- Si: the Si(001) surface with 1 B, 1 Ge and 1 Si added, structure fe5ebf: r²SCAN total energy change from the initial state -2.12 eV
- HfO2: monoclinic HfO2 with 1 Si and 2 H added, and 1 Hf and 1 O removed, in charge state −2, structure de002d: PBEsol total energy change from the initial state -2.19 eV